DFT results

SiBr$_{2}$F$_{2}$ [C2/c, monoclinic] by the study of doping limits (r2SCAN+rVV10, against HSE06's band edges) → lowest Fermi level attainable by p-type doping, referenced to the VBM -0.02 eV
YTa$_{3}$N$_{6}$ [P2$_{1}$/m, monoclinic], interstitial Ag by r²SCAN → ΔV on adding one Ag atom 28.0 Å³, change in total magnetization of the cell upon insertion of one Ag atom 0.00 μ_B
Ca$_{7}$Ti$_{8}$SnO$_{24}$ [I$\bar{4}$m2, tetragonal] by HSE → E$_{form}$ -3.12 eV/atom
Li$_{8}$Pb$_{3}$(01$\bar{1}$2) slab [R$\bar{3}$m, rhombohedral] by r²SCAN → WF 3.05 eV
grossite (calcium dialuminate) by r2SCAN, of the electrons alone, at long wavelengths → birefringence 0.035, refractive index (RI) 1.637; vs observed: size of the birefringence 0.035 (monoclinic, single crystal, at 589 nm), refractive index 1.64 (single crystal, approximate, 0.4% Nd)
Sc$_{7}$Ir$_{2}$S$_{2}$ [Imm2, orthorhombic] by r2SCAN+rVV10 → magnetic moment 0.00 Bohr magnetons per atom
neodymium oxyselenide [P$\bar{3}$m1, trigonal] by optB86b-vdW (remark: 4f moments left out) → magnetic moment 0.00 Bohr magnetons per atom
Ti$_{5}$NbC$_{3}$(001) slab [C2/m, monoclinic] by r²SCAN → specific surface energy 1.97 J m⁻²
aluminum telluride [Cc, monoclinic] by r²SCAN → mass per unit volume 4.43 g/cc, decomposition energy (negative if stable) 15 meV per atom, E$_{coh}$ 3.34 eV/atom; vs observed: Al2Te3 (defect wurtzite): density 4.5 g/cm³; Al2Te3 (phase not stated): cohesive energy 3.36 eV per atom (heats of formation)
aluminum phosphate [I$\bar{4}$, tetragonal] by r2SCAN+rVV10 → mass per unit volume 2.28 g/cc, decomposition energy (negative if stable) 21 meV per atom, E$_{coh}$ 5.98 eV/atom; vs observed: AlPO4 (hexagonal, P3121): density 2.59 g/cm³ (298 K)
AuCdSb [F-43m] by r²SCAN → modulus of rigidity (G) 16 GPa, Young's modulus E 46 GPa
P4O6 [I-43m], (100) surface by r2SCAN+rVV10 → specific surface energy 0.08 J m⁻²
LaCo$_{8}$Si$_{5}$(101) slab [I4/mcm, tetragonal] by r²SCAN → specific surface energy 2.08 J m⁻²
ZnGaAlO4 [Imma] by r²SCAN → mass per unit volume 5.44 g/cc, decomposition energy (negative if stable) 8 meV per atom, E$_{coh}$ 5.20 eV/atom
Mg2Ir5B2As [P4/mbm], (110) surface by RPBE → E$_{ads}$ of CO (RPBE) -1.12 eV
ordered Mg$_{0.5}$Hg$_{0.5}$Te [R3m, rhombohedral], interstitial H by the study of a defect (r2SCAN+rVV10, against HSE06's band edges) → formation energy of the defect with the Fermi level at mid-gap, under growth conditions that favour it 1.47 eV
Bi$_{3}$InS$_{6}$ [R3m, rhombohedral] by r²SCAN → volume 26.3 Å³ per atom
tiemannite (mercury selenide) by HSEsol → magnetic moment 0.00 Bohr magnetons per atom
Pt$_{31}$ZrS$_{32}$ [Imm2, orthorhombic] by r²SCAN → modulus of rigidity (G) 31 GPa, Young's modulus E 86 GPa
Mg$_{2}$CdSe$_{3}$ [Cmc2$_{1}$, orthorhombic] by r²SCAN → K$_{0}$ 50 GPa
AlVO$_{3}$ [R$\bar{3}$, rhombohedral], ion: H, by: interstitial, directions: 3 by a learned potential (on structures that it relaxed and DFT didn't) → 3D migration barrier of interstitial H (machine-learning potential) 0.748 eV
NiCuSb$_{2}$(01$\bar{1}$1) slab [P$\bar{3}$m1, trigonal], spin-paired calculation by r²SCAN → specific surface energy 0.80 J m⁻²
Co$_{7}$NiSi$_{16}$ [Fm$\bar{3}$m, cubic] by r²SCAN → K$_{0}$ 196 GPa
Sc$_{5}$Pd$_{2}$Ga$_{5}$(013) slab [Immm, orthorhombic] by GGA-PBEsol → specific surface energy 1.51 J m⁻²